Simulation summary

Ag₃In₂BiO₆(010) slab (space group #12), 10.2 Å film by vdW-DF-cx (remark: doubtful: it includes the strain energy of another functional's geometry) => γ_surf 1.05 J m-2
Ti₄CN(100) slab (space group #65), 14.1 Å film by PBEsol (remark: doubtful: it includes the strain energy of another functional's geometry) => γ_surf 2.95 J m-2
CuPt-ordered GaAs₀.₅Sb₀.₅(11-20) slab (space group #160), 6.3 Å film by PET-OMat-S (machine-learned potential) => γ_surf 0.48 J m-2
Mg₅ZnO₆(010) slab (space group #65), 12.7 Å film by PBEsol => γ_surf 0.99 J m-2
nickel disilicide(110) slab (space group #225), 7.7 Å film by LDA (remark: doubtful: it includes the strain energy of another functional's geometry) => γ_surf 1.52 J m-2
α-quartz silica(0001) slab, 7.4 Å film by PBEsol+D3(BJ) (remark: doubtful: it includes the strain energy of another functional's geometry) => γ_surf 2.41 J m-2 [lab value: SiO2 (quartz, P3121): mean surface energy 0.78 J/m² (powder)]
B1 indium nitride(001) slab, 18.6 Å film by PBE (remark: doubtful: it includes the strain energy of another functional's geometry) => γ_surf 0.68 J m-2
ordered In₀.₅Al₀.₅N(11-20) slab (space group #156), 10.0 Å film by PBE => γ_surf 1.27 J m-2
CuPt-ordered In₀.₅Ga₀.₅As(11-20) slab, 6.2 Å film by PET-OMat-S (machine-learned potential) => γ_surf 0.48 J m-2
Hf₂Zr₂C₃N(11-20) slab (space group #166), 6.5 Å film by PET-MAD-S 1.6 (machine-learned potential) => γ_surf 3.37 J m-2
ordered Hf₀.₅Ti₀.₅O₂(010) slab (space group #7), 4.7 Å film by SevenNet-l3i5 (machine-learned potential) => γ_surf 0.86 J m-2
ilmenite-type magnesium metastannate(0001) slab, 18.6 Å film by SevenNet-l3i5 (machine-learned potential) => γ_surf 0.84 J m-2